DFT results

C5H5ClN4 in Cmce / r2SCAN+rVV10 shifted to the HSE06 gap / static index of refraction (electronic only) 1.76 / high-frequency dielectric constant 3.09 / real part of the complex refractive index at 589 nm 1.80 / optical birefringence (λ → ∞) 0.394 / birefringence at 589 nm 0.438 / Abbe no. 25
Ca2Ni4ZnGa3 in P-4m2 / r²SCAN / average net Bader charge per Ca atom 1.41 e / average net Bader charge per Ni atom -0.59 e / average net Bader charge per Zn atom -0.03 e / average net Bader charge per Ga atom -0.13 e